First-principles data

ordered AlAs$_{0.5}$P$_{0.5}$ (P4/mmm, #123) by DFT-PBEsol -> mixing enthalpy with respect to Fm$\bar{3}$m AlAs and Fm$\bar{3}$m AlP 19.22 meV per atom